With PBE, we obtain for TaNbC2 (P-6m2, #187) (+0.8% biaxial strain in the (0001) plane) an εzz (z normal to the (0001) plane) of -0.260 %. Calculations on Zn2SSe (P6_3mc, #186) (+1% biaxial strain in the (0001) plane) with PBE yield an εzz (z normal to the (0001) plane) of -0.583 %. With PBE, we obtain for Ti2TaC2Si (P63mc) (+1.5% biaxial strain in the (0001) plane) an εzz (z normal to the (0001) plane) of -1.271 %. With PBEsol, we obtain for Ba2BiTaO6 (R-3, #148) (-1.6% biaxial strain in the (0001) plane) an εzz (z normal to the (0001) plane) of 1.847 %. With PBEsol, we obtain for Au2In3Sb (R3m, #160) (-1.5% biaxial strain in the (0001) plane) an εzz (z normal to the (0001) plane) of 2.258 %. With PBEsol, we obtain for CaCo2Zn9 (P6/mmm, #191) (-1.2% biaxial strain in the (0001) plane) an εzz (z normal to the (0001) plane) of 1.897 %. Calculations on Cs6OBr4 (R-3c, #167) (+0.8% biaxial strain in the (0001) plane) with PBE yield an εzz (z normal to the (0001) plane) of -0.403 %. Calculations on Sc2InGaO6 (R3, #146) (+0.5% biaxial strain in the (0001) plane) with r2SCAN yield an εzz (z normal to the (0001) plane) of -0.470 %. With PBE+D3(BJ), we obtain for In4Se3S (P3m1, #156) (-1.5% biaxial strain in the (0001) plane) an εzz (z normal to the (0001) plane) of 0.977 %. With PBE, we obtain for HfTi6C7 (R-3m) (-3% biaxial strain in the (0001) plane) an εzz (z normal to the (0001) plane) of 1.720 %. Calculations on ScGe2SbTe5 (P3m1, #156) (+1% biaxial strain in the (0001) plane) with rev-vdW-DF2 yield an εzz (z normal to the (0001) plane) of -0.766 %. With PBE, we obtain for greenockite (CdS) (-1.6% biaxial strain in the (0001) plane) an εzz (z normal to the (0001) plane) of 1.401 %. Calculations on GaAlN2 (P3m1, #156) (+1.5% biaxial strain in the (0001) plane) with PBEsol yield an εzz (z normal to the (0001) plane) of -0.795 %. Calculations on GaAlSbBi (P3m1, #156) (+0.75% biaxial strain in the (0001) plane) with PBE yield an εzz (z normal to the (0001) plane) of -0.296 %. Calculations on Mg5Zn3O8 (R3m) (-0.5% biaxial strain in the (0001) plane) with PBE yield an εzz (z normal to the (0001) plane) of 0.205 %. Calculations on Ge2As2Te5 (P-3m1, #164) (+2.4% biaxial strain in the (0001) plane) with rVV10 yield an εzz (z normal to the (0001) plane) of -2.447 %.